DFT results

TASK on r2SCAN geometries gives Si3Ge (P-4m2) with Sb on 12.5% of the Ge sites (1.5×10²¹ cm⁻³) (ordered alloy, periodic array of neutral dopants, at the undoped r2SCAN lattice, no spin-orbit coupling) (remark: the same calculation in HSE06 missed its lab check) a calculated change in the band gap (undoped host with as many electrons in jellium) of -0.044 eV.
r2SCAN+rVV10 gives Pca2₁ HfO<sub>2</sub> (film orientation (001), biaxial strain ε = -3%) a mean Born effective charge of Hf of 5.21 e and a mean Born effective charge of O of -2.61 e.
HSE06 on r2SCAN geometries gives a Ga atom (bonded to 4 O; 3.10 Å from the defect) at an O vacancy (charge 0; the missing O was bonded to 2 In and 1 Ga; nearest metals In at 1.7 Å, In at 1.7 Å, Ga at 2.6 Å, Ga at 3.1 Å and Ga at 3.3 Å) in In-Ga-O in the amorphous phase (In:Ga at. ratio 2:1) (remark: such values missed their lab check; a learned potential made the glass; it may ionize in a larger cell) a quadrupole coupling C_Q of ⁷¹Ga of 18.7 MHz.
HSE06 on r2SCAN geometries gives an O atom (bonded to 2 In and 2 Zn; 2.94 Å from the defect) at interstitial H (charge -1; as a hydroxyl; nearest metals Zn at 2.4 Å, Zn at 2.4 Å, Zn at 2.5 Å, In at 2.7 Å and In at 3.0 Å) in In-Zn-O in the amorphous phase (In:Zn at. ratio 1:1) (remark: such values missed their lab check; a learned potential made the glass; it may ionize in a larger cell; metals trap two of the electrons, and in HSE06 such forms are almost never as stable as charge +1) a quadrupole coupling C_Q of ¹⁷O of 3.68 MHz.
LAK on r2SCAN geometries predicts that an O atom (bonded to 1 In, 1 Ga and 2 Zn; 2.62 Å from the defect) at an O vacancy holding one H (charge +1; as H on metal; the missing O was bonded to 1 In and 2 Zn; nearest metals Zn at 1.8 Å, In at 2.2 Å, Zn at 2.3 Å, In at 2.8 Å and Ga at 3.1 Å) in amorphous InGaZnO<sub>4</sub> quenched at 270 K/ps (remark: such values missed their lab check; a learned potential made the glass; includes a lasting rearrangement of the glass; the sign means little, as η is near 1) has a quadrupole coupling C_Q of ¹⁷O of -3.10 MHz.
r2SCAN predicts that cleavage through a sheet of Mg on Si sites in the (111) plane of Si (space group Fd-3m) (1.95 Mg per nm² or 1 per 4 primitive cells of the plane, neutral cell, cut between atomic planes 2.36 Å apart) (remark: on a k-mesh that may miss the band edges) has a calculated band gap (at a rigid opening of 2.2 Å) of 0.00 eV.
PBE0-D3(BJ)//ωB97X-D3(BJ) predicts that the gas-phase ion-pair formation e⁻ + InMe2(SiMe3) → InMe2⁻ + SiMe3⁺ + e⁻ (remark: not checked against measurements) has a thermochemical threshold energy at 0 K of 7.63 eV.
CCSD(T)//ωB97X-D3(BJ) predicts that gaseous VH (name: vanadium monohydride) (remark: not checked against measurements) has a vertical ionization energy of 6.96 eV, an adiabatic ionization energy of 6.96 eV, a vertical electron affinity of 0.67 eV, an adiabatic electron affinity of 0.69 eV and an anion vertical detachment energy of 0.71 eV.